formula & case & theory & remark & lower bound on log10 of the TiN(100):Si3N4 uptake-rate ratio at 150 °C & lower bound on log10 of the TiN(100):Si3N4 uptake-rate ratio at 250 °C & lower bound on log10 of the TiN(100):Si3N4 uptake-rate ratio at 350 °C & upper limit of the base-10 logarithm of the uptake rate on TiN(100) relative to Si3N4 at 150 °C & upper limit of the base-10 logarithm of the uptake rate on TiN(100) relative to Si3N4 at 250 °C & upper limit of the base-10 logarithm of the uptake rate on TiN(100) relative to Si3N4 at 350 °C \\
\hline
clean TiN(100) vs. amorphous Si3N4 (4.3 NH2/nm², 4.3 NH/nm²) & initial uptake of TiCl4 after the inhibitor acetic acid (100 Pa; a layer with a one-molecule gap in each cell wherever it stays), partial pressure of the precursor: 10 Pa & transition-state theory on rev-vdW-DF2//r²SCAN+rVV10 (no better than guessing on published processes) & this method missed its lab check on sticking probabilities; first steps on ideal surfaces, not a film's selectivity; one patch of a glass that a learned potential made; the limits are for a further step that takes 1 s or no time; the slab has a lower form; this approach missed its lab check on selectivity; uptake on TiN(100) is rough & -7.2 & -4.3 & -5.7 & 5.0 & 4.9 & 4.7 \\